First-principles data

At the scalar-relativistic r²SCAN level, a neutral He atom interacting with a neutral Si atom in vacuum (lowest-energy state found, classical scattering from the repulsive branch, as a function of c.m. collision energy) (remark: not checked against measurements) shows a cross section for momentum transfer at an energy of 100 eV of 1.11 Å², a cross section for momentum transfer at an energy of 300 eV of 0.484 Å², a cross section for momentum transfer at an energy of 1000 eV of 0.144 Å² and a cross section for momentum transfer at an energy of 3000 eV of 0.0413 Å².